DFT results

Formula	Case	Theory	Remark	Result
polar o-phase (Pca21) ZrO2 (100) film with 6 layers of metal ions and vacuum on both sides	polarization axis c, 1×2 in-plane supercell, no surface passivation, 1 Zr replaced by Ca plus 1 O vacancy per 51 Å², substitution in the cation layer nearest the surface	one-shot HSE06 on r²SCAN+rVV10 orbitals and geometries	not checked against measurements; the doped film is only metastable	dopant solution energy per Ca atom, rock-salt CaO consumed and monoclinic ZrO2 released -0.182 eV per Ca
slab model of the monoclinic HfO2 (001) surface (P21/c, free-standing, 6 cation layers)	(2×1) slab cell, clean, 1 Ca-for-Hf substitution and 1 V_O per 53 Å² surface unit cell, dopants in the surface cation plane	r²SCAN on r²SCAN+rVV10 geometries	not checked against measurements	dopant solution energy per Ca atom, rock-salt CaO consumed and monoclinic HfO2 released -0.849 eV per Ca; change in vacuum-level offset upon doping (face nearer the dopants minus far face) -0.92 eV
polar o-phase (Pca21) Hf0.5Zr0.5O2 (001) film with 6 layers of metal ions and vacuum on both sides	polar c axis, alternate Hf and Zr layers, 1 × 2 in-plane cell, OH⁻/H⁺ passivation (2 of each, OH⁻ on the positive face, H⁺ on the negative face), 1 Ca-for-Hf substitution and 1 O vacancy per 53 Å² cell, dopants in the outermost cation plane at the negative face	r²SCAN+rVV10	not checked against measurements	dopant solution energy per Ca atom, rock-salt CaO consumed and monoclinic HfO2 released -0.969 eV per Ca